Formula & Space group & Case & Theory & Remark & Result \\
\hline
ordered CdSe0.625Te0.375 & #6 & P_Se center (site 1 of 5), 1 in 10 & r²SCAN & - & lattice constant a 7.268 Å; lattice constant b 4.377 Å; lattice constant c 15.52 Å; mean distance from the doped site to its 4 nearest neighbours 2.503 Å; change in volume per atom -0.919 % \\
Ga6N3P2As & C222 & Se substituting for P, 1 in 4 & r2SCAN+D4 & doubtful: it includes the strain energy of another functional's geometry & substitution energy 0.80 eV \\